Computed values

Ag1 Al1 In4 Te8 (space group P-42m, tetragonal), at a temperature of 600 K; r2SCAN+rVV10; a-axis lattice thermal conductivity of a single 100 nm grain 0.76 W m⁻¹ K⁻¹; single-grain lattice thermal conductivity κ_l (b axis, 100 nm grain) 0.76 W m⁻¹ K⁻¹; lattice thermal conductivity along the c axis within a single 100 nm grain 0.39 W m⁻¹ K⁻¹
K2 Mo1 O8 P1 Sm1 (space group Ibca, orthorhombic), at a temperature of 300 K; r2SCAN meta-GGA; a-axis lattice thermal conductivity of a single 100 nm grain 0.67 W m⁻¹ K⁻¹; single-grain lattice thermal conductivity κ_l (b axis, 100 nm grain) 0.65 W m⁻¹ K⁻¹; lattice thermal conductivity along the c axis within a single 100 nm grain 0.66 W m⁻¹ K⁻¹
La3 S6 Y1 (space group R-3, rhombohedral), at a temperature of 300 K; r2SCAN+rVV10; a-axis lattice thermal conductivity of a single 100 nm grain 2.2 W m⁻¹ K⁻¹; single-grain lattice thermal conductivity κ_l (b axis, 100 nm grain) 2.2 W m⁻¹ K⁻¹; lattice thermal conductivity along the c axis within a single 100 nm grain 1.9 W m⁻¹ K⁻¹
O1 Se2 V1 Y1 (space group C2/m, monoclinic), at a temperature of 300 K; r2SCAN meta-GGA; a-axis lattice thermal conductivity of a single 100 nm grain 2.4 W m⁻¹ K⁻¹; single-grain lattice thermal conductivity κ_l (b axis, 100 nm grain) 3.4 W m⁻¹ K⁻¹; lattice thermal conductivity along the c axis within a single 100 nm grain 1.9 W m⁻¹ K⁻¹
double perovskite Ca2AlNbO6, at a temperature of 600 K; r2SCAN meta-GGA; a-axis lattice thermal conductivity of a single 100 nm grain 3.2 W m⁻¹ K⁻¹; single-grain lattice thermal conductivity κ_l (b axis, 100 nm grain) 3.1 W m⁻¹ K⁻¹; lattice thermal conductivity along the c axis within a single 100 nm grain 3.2 W m⁻¹ K⁻¹
3R-AgRhO2, at a temperature of 600 K; r2SCAN meta-GGA; a-axis lattice thermal conductivity of a single 100 nm grain 21 W m⁻¹ K⁻¹; single-grain lattice thermal conductivity κ_l (b axis, 100 nm grain) 21 W m⁻¹ K⁻¹; lattice thermal conductivity along the c axis within a single 100 nm grain 11 W m⁻¹ K⁻¹
CoSb2O6 (space group P-31m), at 300 K; r2SCAN+U; a-axis lattice thermal conductivity of a single 100 nm grain 8.1 W m⁻¹ K⁻¹; single-grain lattice thermal conductivity κ_l (b axis, 100 nm grain) 8.1 W m⁻¹ K⁻¹; lattice thermal conductivity along the c axis within a single 100 nm grain 6.1 W m⁻¹ K⁻¹
B1 Cu1 Hg2 Se4 (space group I-4, tetragonal), at a temperature of 300 K; r2SCAN meta-GGA; a-axis lattice thermal conductivity of a single 100 nm grain 0.56 W m⁻¹ K⁻¹; single-grain lattice thermal conductivity κ_l (b axis, 100 nm grain) 0.56 W m⁻¹ K⁻¹; lattice thermal conductivity along the c axis within a single 100 nm grain 0.41 W m⁻¹ K⁻¹
Cr1 O6 Ti1 W1 (space group P4_2nm, tetragonal), at a temperature of 300 K; r2SCAN+U; a-axis lattice thermal conductivity of a single 100 nm grain 5.8 W m⁻¹ K⁻¹; single-grain lattice thermal conductivity κ_l (b axis, 100 nm grain) 5.8 W m⁻¹ K⁻¹; lattice thermal conductivity along the c axis within a single 100 nm grain 5.2 W m⁻¹ K⁻¹
ScGaO3 (space group R-3), at 600 K; r2SCAN meta-GGA; a-axis lattice thermal conductivity of a single 100 nm grain 4.3 W m⁻¹ K⁻¹; single-grain lattice thermal conductivity κ_l (b axis, 100 nm grain) 4.3 W m⁻¹ K⁻¹; lattice thermal conductivity along the c axis within a single 100 nm grain 3.9 W m⁻¹ K⁻¹
Ge1 S1 Se1 (space group Pmm2, orthorhombic), at a temperature of 300 K; r2SCAN+rVV10; a-axis lattice thermal conductivity of a single 100 nm grain 19 W m⁻¹ K⁻¹; single-grain lattice thermal conductivity κ_l (b axis, 100 nm grain) 14 W m⁻¹ K⁻¹; lattice thermal conductivity along the c axis within a single 100 nm grain 0.65 W m⁻¹ K⁻¹
Ca5 In2 Sb6 (space group Pbam, orthorhombic), at a temperature of 300 K; r2SCAN+rVV10; a-axis lattice thermal conductivity of a single 100 nm grain 0.80 W m⁻¹ K⁻¹; single-grain lattice thermal conductivity κ_l (b axis, 100 nm grain) 0.87 W m⁻¹ K⁻¹; lattice thermal conductivity along the c axis within a single 100 nm grain 1.5 W m⁻¹ K⁻¹